Computed values

Compound, Case, Theory, Remark, Isotropic HFCC for lanthanum-139 [MHz], Anisotropic HF constant b of ¹³⁹La (defined by A∥ = a + 2b) [MHz]
A-type lanthanum sesquioxide, "V_La–V_O, charge -2, spin 1/2, on the O site with 4 La at a mean 2.39 Å, about Cs symmetry, nucleus: La with 6 O at 2.31 to 2.83 Å, with the most spin", r2SCAN on HSE06 geometries, the isotropic part lacks core polarization, 380, 7.84